Simulation summary

DFT-r2SCAN predicts that the (211) surface of Pd3Ag2S (P4132) (remark: on (211), nearest to Pd) has a r2SCAN H2* dissociation barrier of 0.19 eV, an energy of the H2 dissociation transition state with the r2SCAN functional of -0.47 eV and a final-state energy for H2 dissociation onto adjacent sites (r2SCAN) of -0.94 eV.